DFT results

| Formula | Case | Functional | Remark | Result |
|---|---|---|---|---|
| amorphous GaZnO_x (Ga/Zn = 1/1) | O atom (bonded to 1 Ga and 2 Zn at 1.76 to 1.97 Å), no defects, quench #2 | LAK on r²SCAN geometries | such values missed their lab check; a learned potential made the glass | electric quadrupole coupling constant C_Q of the O-17 nucleus 3.95 MHz |
| amorphous InGaZnO4 (cooled at 3 K/ps) | O atom (bonded to 1 In, 1 Ga and 2 Zn; 2.88 Å from the defect) at interstitial H (charge -1; as H on metal; nearest metals In at 1.7 Å, Zn at 2.5 Å, Ga at 2.7 Å, Ga at 2.7 Å and Ga at 3.6 Å) | LAK on r²SCAN geometries | such values missed their lab check; a learned potential made the glass; usually not the lowest form at this charge; includes a lasting rearrangement of the glass | electric quadrupole coupling constant C_Q of the O-17 nucleus 2.71 MHz |
| amorphous In-Ga-Zn oxide (In:Ga:Zn = 3:2:1) | O atom (bonded to 1 In, 1 Ga and 1 Zn; 3.83 Å from the defect) at an O vacancy (charge +2; the missing O was bonded to 2 In and 1 Zn; nearest metals In at 2.3 Å, In at 2.6 Å, Zn at 2.8 Å, Ga at 2.9 Å and Ga at 3.4 Å) | LAK on r²SCAN geometries | such values missed their lab check; a learned potential made the glass | electric quadrupole coupling constant C_Q of the O-17 nucleus -4.70 MHz |
| amorphous GaZnO_x (Ga/Zn = 1/2) | O atom (bonded to 2 Ga and 1 Zn; 3.29 Å from the defect) at interstitial H (charge -1; as H on metal; nearest metals Zn at 1.7 Å, Zn at 1.7 Å, Zn at 2.6 Å, Ga at 2.6 Å and Zn at 3.4 Å) | r2SCAN | such values missed their lab check; a learned potential made the glass; usually not the lowest form at this charge; the sign means little, as η is near 1 | electric quadrupole coupling constant C_Q of the O-17 nucleus 5.10 MHz; EFG tensor asymmetry 0.96 |
| In-Ga-Zn oxide (amorphous, 2:1:1 metal atomic ratio) | O atom (bonded to 2 Ga and 1 Zn at 1.86 to 1.95 Å), no defects, quench #4 | r²SCAN with semicore states | such values missed their lab check; a learned potential made the glass | electric quadrupole coupling constant C_Q of the O-17 nucleus 4.51 MHz |
| In-Ga-Zn oxide (amorphous, 1:1:2 metal atomic ratio) | O atom (bonded to 1 Ga and 2 Zn; 3.40 Å from the defect) at an O vacancy (charge +2; the missing O was bonded to 2 In and 2 Zn; nearest metals Zn at 2.1 Å, In at 2.1 Å, In at 2.5 Å, Zn at 2.7 Å and Zn at 3.3 Å) | LAK on r²SCAN geometries | such values missed their lab check; a learned potential made the glass | electric quadrupole coupling constant C_Q of the O-17 nucleus 4.36 MHz |
| In-Ga-Zn oxide (amorphous, 10:1:1 metal atomic ratio) | O atom (bonded to 3 In and 1 Ga at 1.87 to 2.25 Å), no defects, quench #1 | r2SCAN | such values missed their lab check; a learned potential made the glass | electric quadrupole coupling constant C_Q of the O-17 nucleus 1.74 MHz; EFG tensor asymmetry 0.64 |
| In-Ga-Zn oxide (amorphous, 1:1:4 metal atomic ratio) | O atom (bonded to 1 In, 2 Ga and 1 Zn; to 1 In, 1 Ga and 1 Zn without the defect; 3.21 Å from the defect) at an O vacancy holding one H (charge -1; as H on metal; the missing O was bonded to 1 In and 3 Zn; nearest metals Ga at 1.5 Å, In at 1.8 Å, Zn at 2.5 Å, Zn at 2.6 Å and Zn at 3.3 Å) | HSE06 on r²SCAN geometries | such values missed their lab check; a learned potential made the glass; metals trap two of the electrons, and in HSE06 such forms are almost never as stable as charge +1 | electric quadrupole coupling constant C_Q of the O-17 nucleus 3.28 MHz |